| formula | symmetry | case | functional | length of lattice vector a [angstrom] | unit-cell parameter c [angstrom] | mass per unit volume [g/cm3] | mean distance to the closest neighbouring atom [angstrom] | shortest S–X distance (X in the first shell) [angstrom] | longest S–X distance (X = first-shell neighbor) [angstrom] |
|---|---|---|---|---|---|---|---|---|---|
| tungsten sulfoselenide (WSeS) | P-3m1 | uniaxial strain ε = -1.2% along [1-100] | PBE+D3(BJ) | 3.187 | 24.98 | 8.847 | 2.464 | 2.410 | 2.421 |